- PtNiAl2 in I-4m2: SevenNet-0 (machine-learned potential) energy relative to the Fm-3m phase 62.81 meV atom⁻¹
- Sr2MnNbO6 in Fm-3m, initial space group I4/mmm: LAK (remark: doubtful: it includes the strain energy of another functional's geometry) energy relative to the Fm-3m phase -0.01 meV atom⁻¹
- Mg2Ge in P-62m: optB88-vdW (remark: doubtful: it includes the strain energy of another functional's geometry) energy relative to the Fm-3m phase 76.63 meV atom⁻¹
- potassium hexafluoroaluminate in Fm-3m, initial space group: Immm: PET-MAD-S 1.6+D3(BJ) (machine-learned potential) energy relative to the Fm-3m phase 0.00 meV atom⁻¹
- VCu3 in P63/mmc: LDA (VWN) (remark: not the ground state; doubtful: it includes the strain energy of another functional's geometry) energy relative to the Fm-3m phase 86.04 meV atom⁻¹
- MnCu2Ga in F-43m: WC (remark: doubtful: it includes the strain energy of another functional's geometry) energy relative to the Fm-3m phase 11.31 meV atom⁻¹